First-principles data

Crystal; Case; Theory; Remark; Result
hydroxylated monoclinic ZrO2(-111), with 4.5 bridging OH per nm²; "surface Zr atom (bonded to 7 O and H; 1.2 Å below the adsorbate-free surface's top heavy atom) beside intact adsorbed SiH2(NHtBu)2, coverage 0.75 per nm²"; r²SCAN ΔSCF on r²SCAN+rVV10 geometries; "its lab check passed, but had no case like this; a bond of the surface opens; less sure for a transition metal in a compound"; "Zr 3d5/2 BE shift from the substrate signal 0.34 eV; initial-state Zr 3d5/2 chemical shift referenced to the substrate signal 0.34 eV; final-state (screening) contribution to the Zr 3d5/2 binding energy shift from the substrate line 0.00 eV"
second intermediate in the aqueous cleavage of the Si-O bond of Si(OH)3-OAs(OH)2 (a cluster model of arsenic-doped oxide) by H2F3⁻; "3 further explicit waters, etchant at 1 mol/L, associative path; at this point: adduct"; ωB97M-V/SMD//B3LYP-D4; -; "Wiberg bond index (WBI) for the Si-O bond to the departing group 0.36; charge of the central Si in Knizia's intrinsic atomic orbital scheme 1.92 e; IAO partial charge of the leaving oxygen atom -0.79 e; Wiberg bond order of the new Si–F bond 0.51"
CH3CCC* → CH2CCC* + H* on Co/Si-terminated CoSi2(110); -; RPBE//rev-vdW-DF2; not checked against measurements; ΔE_rxn (species adsorbed separately) 0.50 eV
gaseous HfO(OH)2; name: dihydroxooxohafnium; binary-encounter-Bethe (BEB) theory on G0W0 levels//ωB97X-D3(BJ); not checked against measurements; "total ionisation cross section σ_ion for 100 eV electrons 10.6 Å²; total ionisation cross section σ_ion for 200 eV electrons 8.89 Å²; total ionisation cross section σ_ion for 500 eV electrons 5.47 Å²; total ionisation cross section σ_ion for 1000 eV electrons 3.38 Å²"